DFT results

When HfCl4 adsorbed on a full inhibitor layer of butanethiol (bound by BuSH → C4H9S* + H*; 0.7 per nm²) on dehydrated surface of amorphous SiO2 bearing strained, exposed Si centers and 1.4 free OH groups per square nanometer (1.45 nm² supercell) is calculated with transition-state theory on optB88-vdW//r2SCAN+rVV10 (remark: not checked against measurements; one patch of a glass that a learned potential made; the slab has a lower form; with estimated vibrations), the Arrhenius activation energy Ea,des for desorption of the intact molecule, T = 250 °C is 1.06 eV, the log10[k_des,mol (s⁻¹)] at 150 °C is 5.0, the log10[k_des,mol (s⁻¹)] at 250 °C is 7.5 and the log10[k_des,mol (s⁻¹)] at 350 °C is 9.1.